| compound | case | functional | remark | enthalpy relative to the separated reactants at 298 K [kJ mol⁻¹] |
|---|---|---|---|---|
| the reactant complex of the gas-phase protolysis RuCl4 + CH3OH → Ru(CH3O)Cl3 + HCl | singlet | PBE0-D3(BJ)//ωB97X-D3(BJ) | not checked against measurements; a ground state's spin is unsure | -59.7 |